Simulation summary

compound & space group & method & result \\
\hline
Ba2MgPd3Sb4 & P-4m2 & r2SCAN+rVV10 & mean interband ε2 from 800 to 2500 nm 24 \\
PdBe5 & F-43m & r2SCAN & colour CIELAB (L*) 77; colour CIELAB (a*) -1; colour CIELAB (b*) 11; colour CIELAB (C*) 11 \\
ZnScAlS4 & #74 & r2SCAN & bulk over shear modulus 2.14; longitudinal sound speed 6.57 km/s; transverse sound speed 3.53 km/s; mean sound speed 3.94 km/s; Debye temperature 437 K; minimum lattice thermal conductivity 1.1 W/(m K) \\
CrNb4C2S4 & P2/m & r2SCAN & largest spin moment within a sphere 2.97 μB \\